Computed values

vdW-DF2 run on clean ZrN(100) with adsorbed HBr, coverage 0.73 per nm², reacted: split into Br (on Zr) and H (on Zr), 1 Br-H bond opened finished: shortest Br_ads–Zr_surf bond distance = 2.70 Å